Within hybrid DFT (HSE06), Co3Pt (#139) is found to have a DOS near EF (about ±0.2 eV) of 0.347 states/eV per atom, a spin polarization near the Fermi level of -46.49 % and a maximum site-projected spin moment of 2.184 Bohr magnetons.
Within DFT (LDA), Mo2Ta (110) (#123) (thickness t = 9.0 Å) (remark: doubtful) is found to have a DOS near EF (about ±0.2 eV) of 0.790 states/eV per atom.
Within DFT (r2SCAN), AgPt2Zn2 (101) (#127) (thickness t = 10.5 Å) is found to have a DOS near EF (about ±0.2 eV) of 0.313 states/eV per atom.
Within DFT (LDA), Mg4Rh2Ag3 (P-3m1) is found to have a DOS near EF (about ±0.2 eV) of 0.318 states/eV per atom.
AlCaSi (100) (#109) (thickness t = 8.4 Å) was studied in DFT (LDA), where its DOS near EF (about ±0.2 eV) equals 0.522 states/eV per atom.
Within optB88-vdW, a (10-10)-cut slab of La3Ni2RhSn3 (film thickness ~13 Å, plane indexed on the ordered lattice, Y replacing the outermost La atoms) is found to have a DOS near EF (about ±0.2 eV) of 0.582 states/eV per atom.
Within PBEsol+SOC, Al5Co2Ta (100) (#139) (thickness t = 3.9 Å) is found to have a DOS near EF (about ±0.2 eV) of 0.968 states/eV per atom, a maximum site-projected spin moment of 0.753 Bohr magnetons and a magnitude of the largest atomic orbital magnetic moment of 0.037 Bohr magnetons.
Al3Au2CuHf3 (10-10) (#189) (thickness t = 17.5 Å) was studied in HISS, where its DOS near EF (about ±0.2 eV) equals 0.340 states/eV per atom.
Within r²SCAN+rVV10, the (001) surface of Ni8ZnSi2 (Immm) (15.8 Å film) is found to have a DOS near EF (about ±0.2 eV) of 0.887 states/eV per atom.
Mn2ZnZr3 (110) (#123) (thickness t = 9.0 Å) was studied in DFT-PBEsol, where its DOS near EF (about ±0.2 eV) equals 1.140 states/eV per atom, its spin polarization near the Fermi level equals -44.47 % and its maximum site-projected spin moment equals 2.183 Bohr magnetons.
Within hybrid DFT (HSE06), MgRh4Sb2Y (11-20) (#166) (thickness t = 4.4 Å) is found to have a DOS near EF (about ±0.2 eV) of 0.210 states/eV per atom.
Within r²SCAN+rVV10, the (110) surface of Ti2MnIn (P4/mmm) (6.4 Å film) is found to have a DOS near EF (about ±0.2 eV) of 0.651 states/eV per atom.